1. hydroxylated α-cristobalite SiO₂(101) (single silanols, 4.9 OH/nm²), band of the antisymmetric N-C stretch of CH3 bonded to N (mixed with the rock of CH3 bonded to C; 2 modes per cell) at the reacting site after the step O-H* + Mo(NtBu)2(NMe2)2 → O-Mo(NtBu)2(NMe2)* + HNMe2, lateral cell size 1.6 nm²: rev-vdW-DF2 (remark: the product may have lower forms) average length of the bonds undergoing the stretching vibration 1.458 Å